Computed values

Formula  Symmetry  System  Theory  Remark  Result
TiN(111), with a full layer of NH in the places of the next N  -  reaction N-H* + WF6 → N-WF5* + HF (first ligand exchange), 0.93 nm² cell  rev-vdW-DF2//r2SCAN+rVV10  r2SCAN+rVV10 missed its lab check on barriers; a higher saddle may lie on the way; a lower path may exist; a structure isn't fully relaxed  reverse activation energy from the adsorbed products 0.27 eV
Si  -  substitutional Ge neighboring substitutional Te, net spin 1 μB at charge +1 and 0 μB at charge 0  HISS  depends on the cell's size; this method missed its lab check  transition level ε(1+/0) measured from the VBM 1.30 eV; transition level ε(1+/0) measured down from the CBM 0.11 eV
amorphous Ga-Zn oxide (Ga:Zn = 5:1)  -  Ga atom (bonded to 4 O; 3.85 Å from the defect) at interstitial H (charge -1; as H on metal; nearest metals Ga at 1.6 Å, Ga at 1.6 Å, Ga at 2.9 Å, Ga at 3.0 Å and Ga at 3.3 Å)  LAK on r2SCAN geometries  such values missed their lab check; a learned potential made the glass; usually not the lowest form at this charge  ⁷¹Ga quadrupolar coupling constant C_Q 32.6 MHz
WC  #187  N interstitial defect, most stable site, N takes a site of C and pushes that atom out, N next to 1 C, host C displaced off the lattice sites  r2SCAN  -  minimum N-C distance 1.28 Å; distance from N to the nearest ideal C lattice site (vacant) 0.65 Å
a single W adatom on Ta(100)  -  -  transition-state theory on r2SCAN+rVV10  this method missed its lab check on barriers; the prefactor is assumed, and may be tenfold off  exchange rate per path with a surface atom at 25 °C 1.3e-23 s⁻¹; exchange rate per path with a surface atom at 100 °C 1.6e-16 s⁻¹; exchange rate per path with a surface atom at 250 °C 2e-08 s⁻¹; exchange rate per path with a surface atom at 400 °C 0.00063 s⁻¹
amorphous ternary oxide containing gallium and zinc in a mole ratio of 1 to 5  -  O atom (neighbours Ga at 1.87 Å (which has 4 O), Zn at 1.91 Å (4 O), Zn at 2.02 Å (5 O); 2.56 Å from the defect) at an O vacancy with one H 2.5 Å away (charge -1; as H on metal; the missing O was bonded to 1 Ga and 3 Zn; the metals nearest to the vacant site are Ga at 1.6 Å, Zn at 1.6 Å, Zn at 1.7 Å, Zn at 2.5 Å and Ga at 3.2 Å)  HSE06 ΔSCF on r2SCAN geometries  not checked against measurements; a learned potential made the glass; metals trap two of the electrons, and in HSE06 such forms are almost never as stable as charge +1; without the cell's charged background, about 0.2 eV higher per unit of positive charge  core-electron binding energy shift ΔCEBE of O 1s from the O mean in the defect-free film -1.21 eV
hydroxylated α-cristobalite SiO2(101) (single silanols, 4.9 OH/nm²)  -  reaction O-SiH3* + tBuOH → O-SiH2(OtBu)* + H2 (co-reactant's ligand exchange; following O-H* + SiH3(NiPr2) → O-SiH3* + HNiPr2; the grafted Si is bonded to one O of the surface), 1.63 nm² cell  r2SCAN+rVV10  -  equilibrium length of the product's newly created Si-O bond 1.64 Å; equilibrium length of the product's newly created H-O bond 0.99 Å
α-Al2O3  R-3c  La on Al's site next to Zr on Al's site, in its lowest form at each charge  DD-r2SCAN  not checked against measurements  transition level ε(1+/0) measured from the VBM 7.24 eV; shift per unit pressure of the (+1/0) defect level measured from the valence band edge, E_T − E_V 12 meV/GPa; pressure coefficient of the (+1/0) transition level relative to the conduction band, as depth below the CBM 38 meV/GPa